{"compound": "BaNiS2", "space_group": "P4/nmm", "method": "r²SCAN", "mean Bader basin volume (Ba) [Å³]": 25.6, "mean Bader basin volume (Ni) [Å³]": 11.4, "mean Bader basin volume (S) [Å³]": 26.3}
{"compound": "C15H18O3S2", "space_group": "Cc", "method": "r2SCAN+rVV10", "mean Bader basin volume (C) [Å³]": 9.7, "mean Bader basin volume (H) [Å³]": 6.4, "mean Bader basin volume (O) [Å³]": 19.0, "mean Bader basin volume (S) [Å³]": 16.6}